Simulation summary

Q: What does r2SCAN+rVV10 give for hexagonal LaSeF (0001) on top of trigonal HfSe2 (0001)?
A: The work of separation is 0.203 J/m², the shortest distance across is 3.55 Å and the interface dipole is -0.0102 eV.

Task: estimate the r2SCAN+rVV10 result for HfS3 on HfS2.
Answer: binding energy 15.3 meV/Å², spacing 3.38 Å and interface dipole -0.0821 eV

Q: What does r2SCAN+rVV10 give for Im-3m Ta(110) on R-3m RbDyS2(10-14), fit 2?
A: The shortest distance across is 2.56 Å and the interface dipole is 2.73 eV.

Q: What does r2SCAN+rVV10 give for cubic SrTl (110) on top of hexagonal YSi2 (11-20)?
A: The work of separation is 1.11 J/m², the shortest distance across is 2.80 Å and the contact potential is -0.551 eV.

Task: estimate the r2SCAN+rVV10 result for Im-3m Na(110) on Pm-3m TmIn3(100), fit 4.
Answer: work of separation 1.15 J/m², shortest distance across 3.16 Å and contact potential -1.40 eV

Task: estimate the r2SCAN+rVV10 result for orthorhombic RuB2 (110) on top of tetragonal Mg2NF (101).
Answer: shortest distance across 1.46 Å and interface dipole 2.38 eV

Q: What does r2SCAN+rVV10 give for cubic NdTe (100) on top of hexagonal Sm (0001)?
A: The work of separation is 1.52 J/m², the shortest distance across is 3.15 Å and the contact potential is 0.0500 eV.

Q: What does r2SCAN+rVV10 with HSE06 band edges give for tetragonal KrF2 (101)/trigonal CaZn2P2 (10-11)?
A: The valence offset (film less substrate) is -1.37 eV and the conduction offset (film less substrate) is 1.78 eV.

Q: What does r2SCAN+rVV10 with HSE06 band edges give for the cubic Au (111)/orthorhombic Sr2Si (100) interface (remark: this method failed a lab check: a barrier's change between two metals on one substrate)?
A: The electron barrier is 0.627 eV and the hole barrier is 0.165 eV.

Task: estimate the r2SCAN+rVV10 result for P2/c InTaO4(010) on Pbca HfO2(010).
Answer: work of separation 2.86 J/m², shortest distance across 2.15 Å and interface dipole -0.795 eV

Q: What does r2SCAN+rVV10 give for cubic Cu3NbSe4 (110) on top of tetragonal CuGaS2 (101)?
A: The work of separation is 0.715 J/m², the shortest distance across is 2.13 Å and the interface dipole is -0.804 eV.

Task: estimate the r2SCAN+rVV10 result for I41/amd Sn(110) on P4/nmm ZrS(001), fit 2.
Answer: work of separation 0.794 J/m², shortest distance across 3.13 Å and contact potential 1.17 eV

Q: What does r2SCAN+rVV10 with HSE06 band edges give for cubic MgAl2O4 (110)/cubic SiGe (110)?
A: The valence offset (film less substrate) is -4.65 eV and the conduction offset (film less substrate) is 1.61 eV.

Q: What does r2SCAN+rVV10 give for the Ta (100)–single-layer GeS interface (remark: the sheet didn't stay whole)?
A: The unrelaxed work of separation is 4.36 J/m², the spacing is 1.70 Å, the work function of the contact is 3.93 eV and the change of vacuum level on adding the sheet is 0.236 eV.

Q: What does r2SCAN+rVV10 give for tetragonal KN3 (112) on top of cubic Ge (100), lattice match 2?
A: The work of separation is 0.442 J/m², the shortest distance across is 2.14 Å and the interface dipole is -2.44 eV.

Task: estimate the r2SCAN with HSE06 band edges result for the CdTe (110)–Yb3Ge5 interface (remark: this method failed a lab check: a barrier's change between two contacts on one III–V crystal; this method failed a lab check: a barrier's change between two nitrides or other such compounds on Si or Ge).
Answer: electron barrier -0.145 eV and hole barrier 1.39 eV